Task: estimate the PBEsol result for a Ca_Ti center in NiAs-type TiSe (1 in 18).
Answer: average DOS within approximately ±0.4 eV of the Fermi level 0.672 states/eV per atom

Q: What does r2SCAN give for an Ir_Co center in Ti₄CoAl₃ (Cm) (1 in 5)?
A: The average DOS within approximately ±0.4 eV of the Fermi level is 0.872 states/eV per atom.

Task: estimate the N12 result for a neutral Fe vacancy in FeCoPtNi5 (P4/mmm) (32-atom cell).
Answer: average DOS within approximately ±0.4 eV of the Fermi level 1.281 states/eV per atom, spin polarization ratio near the Fermi energy -54.51 %, total spin moment per cell 27.45 μ_B and maximum site-projected spin moment 2.699 μ_B

Q: What does r²SCAN+D3(BJ)+SOC give for Sr10Bi4O3 (I4/mmm)?
A: The average DOS within approximately ±0.4 eV of the Fermi level is 0.425 states/eV per atom.

Q: What does PBEsol give for MoPd₂ (Immm)?
A: The average DOS within approximately ±0.4 eV of the Fermi level is 0.656 states/eV per atom.

Q: What does r2SCAN give for a Va_Mn⁰ center in Mn₂AlSi (P4/mmm) (32-atom cell) (remark: doubtful)?
A: The average DOS within approximately ±0.4 eV of the Fermi level is 0.521 states/eV per atom and the spin polarization ratio near the Fermi energy is -54.38 %.

Q: What does LDA give for a Ta_Ti center (site 2 of 2) in Ti₄InC₂P (P-6m2) (1 in 16)?
A: The average DOS within approximately ±0.4 eV of the Fermi level is 0.475 states/eV per atom.

Task: estimate the r2SCAN result for Rh₆In₃B₂Sn₂ (P-62m).
Answer: average DOS within approximately ±0.4 eV of the Fermi level 0.330 states/eV per atom